Na6AsBi in P-6m2 was studied in GGA-PBE, where its ΔH_f equals -0.39 eV atom⁻¹.